First-principles data

* InO9V3 (space group C2/c): r2SCAN+rVV10 density 3.23 g/cm³, energy above competing phases 28 meV/atom, cohesive energy 5.70 eV/atom
* Mg18Hg17GeS36 (space group C2): r2SCANh density 4.84 g/cm³, energy above competing phases 54 meV/atom
* O5Sr2Zn3 (space group Immm): r2SCAN density 5.80 g/cm³, energy above competing phases 82 meV/atom, cohesive energy 4.32 eV/atom
* Fe3NiP2 (space group Pmc21): r2SCAN density 7.29 g/cm³, energy above competing phases 57 meV/atom, cohesive energy 4.56 eV/atom, states at Fermi level 0.39 per eV per atom
* Dy5BS4 (space group I4/m): r2SCAN density 7.62 g/cm³, energy above competing phases 7 meV/atom, states at Fermi level 0.26 per eV per atom
* CoSnF6 (space group R-3): r2SCAN+U density 4.51 g/cm³, energy above competing phases -73 meV/atom
* Al2Au3 (space group Pnma): r2SCAN density 12.29 g/cm³, energy above competing phases 32 meV/atom, cohesive energy 3.80 eV/atom, states at Fermi level 0.21 per eV per atom
* In5Sb3SnTe (space group P1): r2SCAN density 5.50 g/cm³, energy above competing phases 4 meV/atom, cohesive energy 2.75 eV/atom
* Br3La4Rh2 (space group P-3m1): r2SCAN+rVV10 density 6.14 g/cm³, energy above competing phases 38 meV/atom, cohesive energy 5.08 eV/atom, states at Fermi level 0.55 per eV per atom
* Au8NbS16Sc7 (space group C2/m): r2SCAN density 5.77 g/cm³, energy above competing phases 60 meV/atom, cohesive energy 4.71 eV/atom
* Hg4MgTe5 (space group I-4): r2SCAN density 6.92 g/cm³, energy above competing phases 10 meV/atom, cohesive energy 1.85 eV/atom
* Mg2O3Sr (space group Immm): r2SCAN density 4.18 g/cm³, energy above competing phases 70 meV/atom, cohesive energy 5.19 eV/atom
* La2O4Pd (space group Cmce): r2SCAN density 7.04 g/cm³, energy above competing phases 24 meV/atom, cohesive energy 6.17 eV/atom [expt.: La2O4Pd (I4/mmm): density = 7.177 g/cm³ (powder, X-ray)]
* InSbTe4 (space group C2/m): r2SCAN+rVV10 density 6.65 g/cm³, energy above competing phases 89 meV/atom, cohesive energy 2.72 eV/atom, states at Fermi level 0.45 per eV per atom
* zinc-blende OZn: r2SCAN density 5.71 g/cm³ [expt.: OZn (zincite, P63mc): density = 5.68 g/cm³ (from specific gravity)]
* La2P3Pd6 (space group P-62m): PBEsol density 8.67 g/cm³, energy above competing phases 28 meV/atom, states at Fermi level 0.38 per eV per atom
* B6Cr2La (space group Immm): r2SCAN density 5.85 g/cm³, energy above competing phases 28 meV/atom, cohesive energy 5.85 eV/atom, states at Fermi level 0.32 per eV per atom
* GeSe6Si2 (space group Fdd2): r2SCAN+rVV10 density 3.97 g/cm³, energy above competing phases 9 meV/atom, cohesive energy 3.75 eV/atom
* DyF7Hf (space group P21): r2SCAN density 5.72 g/cm³, energy above competing phases 17 meV/atom
* Ga2HgSe3 (space group P21/m): r2SCAN+D4 density 5.27 g/cm³, energy above competing phases 81 meV/atom
* BiNaS2 (space group R-3m): r2SCAN density 5.14 g/cm³, energy above competing phases -95 meV/atom, cohesive energy 3.20 eV/atom
* B18SrW5 (space group P3m1): r2SCAN density 8.32 g/cm³, energy above competing phases 347 meV/atom, cohesive energy 6.43 eV/atom, states at Fermi level 0.30 per eV per atom
* Ag2SiTe4Zn (space group I-4): r2SCAN density 5.70 g/cm³, energy above competing phases -7 meV/atom, cohesive energy 2.85 eV/atom
* C2CoTh (space group Amm2): r2SCAN density 9.96 g/cm³, energy above competing phases -35 meV/atom, cohesive energy 6.79 eV/atom, states at Fermi level 0.48 per eV per atom
* AlNOZn (space group Pmc21): r2SCAN density 4.61 g/cm³, energy above competing phases -10 meV/atom, cohesive energy 4.87 eV/atom
* CdIn2Se4 (space group I-42m): r2SCAN density 5.35 g/cm³, energy above competing phases -24 meV/atom, cohesive energy 3.02 eV/atom [expt.: CdIn2Se4 (P-42m): density = 5.54 g/cm³ (direct experimental density, not x-ray)]
* AuPd2Zr2 (space group Cmcm): r2SCAN density 10.74 g/cm³, energy above competing phases 37 meV/atom, cohesive energy 5.31 eV/atom, states at Fermi level 0.57 per eV per atom
* OSr (space group P63/mmc): r2SCAN density 4.24 g/cm³, cohesive energy 5.21 eV/atom [expt.: OSr (Fm-3m): cohesive energy = 239.8 kcal/mol, or 5.199 eV per atom (atomization energy per formula unit); OSr (cubic, Fm-3m): density = 5.05 g/cm³]
* PbGeS2 (space group P21/m): r2SCAN+rVV10 density 6.00 g/cm³, energy above competing phases 86 meV/atom, cohesive energy 3.76 eV/atom
* Br3CaIn (space group Cmcm): r2SCAN+rVV10 density 4.13 g/cm³, energy above competing phases -3 meV/atom, cohesive energy 3.53 eV/atom
* AuBaGa (space group P63/mmc): r2SCAN density 7.84 g/cm³, energy above competing phases 74 meV/atom, cohesive energy 3.43 eV/atom, states at Fermi level 0.50 per eV per atom
* Ag2BaGe2 (space group I4/mmm): PBEsol density 7.48 g/cm³, energy above competing phases -20 meV/atom, states at Fermi level 0.35 per eV per atom